With BEEF-vdW, we obtain for the neutral hydrogen interstitial in SrIn₄Ga₃ intermetallic (P4/mmm, #123) (supercell of 32 atoms) an electronic density of states near the Fermi level (within about 0.4 eV) of 0.355 states/eV per atom.
With LDA, we obtain for Hf₆Zn₄InPb intermetallic (I4/mmm, #139) an electronic density of states near the Fermi level (within about 0.4 eV) of 0.738 states/eV per atom.
Calculations on LaRh2P2 (P4/nmm) with PBEsol (remark: doubtful: it relaxed to a cell whose proportions differ from the given one's by over 8%) yield an electronic density of states near the Fermi level (within about 0.4 eV) of 0.514 states/eV per atom.
With r²SCAN-L, we obtain for S4 Se2 Ta1 W2 (Cm, #8) an electronic density of states near the Fermi level (within about 0.4 eV) of 0.300 states/eV per atom.
Calculations on the neutral titanium self-interstitial in copper aluminum titanium sulfide (CuAlTiS₄) (Imma, #74) (supercell of 28 atoms) with LDA yield an electronic density of states near the Fermi level (within about 0.4 eV) of 0.459 states/eV per atom.
With AM05, we obtain for a neutral Se vacancy (6-fold site) in CaY6Se8 (Fm-3m) (60-atom cell) (remark: doubtful) an electronic density of states near the Fermi level (within about 0.4 eV) of 0.367 states/eV per atom.
With rVV10, we obtain for tin platinum selenide (Sn₂PtSe₆) (C2/m, #12) an electronic density of states near the Fermi level (within about 0.4 eV) of 0.153 states/eV per atom.
Calculations on AlB2-type vanadium diboride (P6/mmm, #191) with HSE06 yield an electronic density of states near the Fermi level (within about 0.4 eV) of 0.275 states/eV per atom.
Calculations on a neutral Rh-on-Ge antisite (9-fold site) in BaRh6Ge4 (P-6m2) (33-atom cell) with HSE12s yield an electronic density of states near the Fermi level (within about 0.4 eV) of 0.477 states/eV per atom.
With OFR2, we obtain for bismuth on the hafnium site in hafnium telluride (HfTe) (P4/nmm, #129) (on 1 of 16 sublattice sites) an electronic density of states near the Fermi level (within about 0.4 eV) of 0.547 states/eV per atom.
Calculations on a neutral Pd vacancy (site 1 of 3) in Ba2SrPd9 (C2/m) (36-atom cell) with PBEsol (remark: doubtful: it relaxed to a cell whose proportions differ from the given one's by over 8%) yield an electronic density of states near the Fermi level (within about 0.4 eV) of 0.686 states/eV per atom.
With r²SCAN+SOC, we obtain for the neutral boron interstitial in MgY₃Pd₄ intermetallic (P4/mmm, #123) (supercell of 32 atoms) an electronic density of states near the Fermi level (within about 0.4 eV) of 0.488 states/eV per atom.
Calculations on a neutral iron-site vacancy in EuFe₄Al₈ intermetallic (I4/mmm, #139) (supercell of 26 atoms) with PBEsol yield an electronic density of states near the Fermi level (within about 0.4 eV) of 1.063 states/eV per atom, a spin polarization ratio near the Fermi energy of 25.75 %, a net magnetic moment of the simulation cell (spin only) of 21.84 μB and a largest on-site spin moment of 6.554 μB.
Calculations on palladium on the platinum site (site 1 of 2) in Pt₄Au₃ intermetallic (R3̄m, #166) (Pd doping level: 25%) with LDA yield an electronic density of states near the Fermi level (within about 0.4 eV) of 1.021 states/eV per atom.
Calculations on FeCo11 (C2) with PBEsol yield an electronic density of states near the Fermi level (within about 0.4 eV) of 1.090 states/eV per atom, a spin polarization ratio near the Fermi energy of -37.52 % and a largest on-site spin moment of 2.467 μB.
Calculations on iron on the platinum site in barium platinum germanide (BaPtGe₃) (I4mm, #107) (on 1 of 5 sublattice sites) with HSE06 yield an electronic density of states near the Fermi level (within about 0.4 eV) of 0.294 states/eV per atom.
Calculations on calcium on the magnesium site (next to 3 Ni and 5 Rh) in Mg₄Rh₃Ni intermetallic (R3̄m, #166) (on 1 of 16 sublattice sites) with r²SCAN+rVV10 yield an electronic density of states near the Fermi level (within about 0.4 eV) of 0.510 states/eV per atom.
With r2SCAN, we obtain for a neutral Ga vacancy (7-fold site) in Sr3Ag2Ga7 (C2/m) (36-atom cell) an electronic density of states near the Fermi level (within about 0.4 eV) of 0.377 states/eV per atom.
With PBEsol, we obtain for scandium hafnium bismuth arsenide (Sc₂Hf₂BiAs) (Imma, #74) an electronic density of states near the Fermi level (within about 0.4 eV) of 0.795 states/eV per atom and an E_mix (ref. ScHfBi and ScHfAs, both P4/nmm) of 45.73 meV/atom.
Calculations on a neutral Pd-on-Fe antisite (site 4 of 4) in Fe15Pd (Pm-3m) (32-atom cell) with N12 yield an electronic density of states near the Fermi level (within about 0.4 eV) of 0.937 states/eV per atom, a spin polarization ratio near the Fermi energy of -14.20 %, a net magnetic moment of the simulation cell (spin only) of 73.58 μB and a largest on-site spin moment of 2.549 μB.
With GFN1-xTB (tight binding), we obtain for a neutral selenium-site vacancy (site 3 of 7) in Nb1 Se7 Te1 W3 (P3m1, #156) (supercell of 48 atoms) an electronic density of states near the Fermi level (within about 0.4 eV) of 0.395 states/eV per atom.
Calculations on molybdenum on the antimony site in Cu3 Sb1 Te4 (Pmn2₁, #31) (on 1 of 4 sublattice sites) with PBEsol yield an electronic density of states near the Fermi level (within about 0.4 eV) of 0.413 states/eV per atom.
Calculations on tin on the magnesium site in Mg₂YPd₅ intermetallic (I4/mmm, #139) (on 1 of 8 sublattice sites) with HSE03 yield an electronic density of states near the Fermi level (within about 0.4 eV) of 0.281 states/eV per atom.
Calculations on zinc on the aluminum site (13-fold site) in Ti₆Ir₇Al₁₆ intermetallic (Fm3̄m, #225) (on 1 of 16 sublattice sites) with PBEsol (remark: doubtful) yield an electronic density of states near the Fermi level (within about 0.4 eV) of 0.600 states/eV per atom.
Calculations on niobium manganese germanide (Nb₂Mn₃Ge) (P6₃/mmc, #194) with HSE06 yield an electronic density of states near the Fermi level (within about 0.4 eV) of 0.606 states/eV per atom, a spin polarization ratio near the Fermi energy of 12.98 % and a largest on-site spin moment of 3.920 μB.
Calculations on nickel on the copper site (next to 3 Al, 3 Co, 1 Cu and 4 Hf) in Hf₂CoCu₃Al₂ intermetallic (P3m1, #156) (on 1 of 12 sublattice sites) with PBEsol yield an electronic density of states near the Fermi level (within about 0.4 eV) of 0.525 states/eV per atom.
With HSEsol, we obtain for a neutral magnesium-site vacancy (site 2 of 3) in Mg₉LaY₂ intermetallic (C2/m, #12) (supercell of 36 atoms) an electronic density of states near the Fermi level (within about 0.4 eV) of 0.721 states/eV per atom.
Calculations on Ti₂Ga intermetallic (I4/mmm, #139) with PBEsol yield an electronic density of states near the Fermi level (within about 0.4 eV) of 0.855 states/eV per atom.
Calculations on ZrVPt₆ intermetallic (P4/mmm, #123) with r2SCAN yield an electronic density of states near the Fermi level (within about 0.4 eV) of 0.584 states/eV per atom, a spin polarization ratio near the Fermi energy of 42.27 % and a largest on-site spin moment of 1.793 μB.
With LDA, we obtain for chlorine on the sulfur site in S1 Se3 Sn1 Ta1 (P3m1, #156) (on 1 of 4 sublattice sites) (remark: doubtful: the average over energy may be far from the value at the Fermi level itself, and can even change the other way) an electronic density of states near the Fermi level (within about 0.4 eV) of 0.328 states/eV per atom.
Calculations on zirconium molybdenum nitride (Zr₂MoN₃) (C2/m, #12) with r2SCAN yield an electronic density of states near the Fermi level (within about 0.4 eV) of 0.302 states/eV per atom.
Calculations on phosphorus on the oxygen site in yttrium indium oxide (Y₄In₂O) (P2₁/m, #11) (on 1 of 4 sublattice sites) with MS-B86bl yield an electronic density of states near the Fermi level (within about 0.4 eV) of 0.666 states/eV per atom.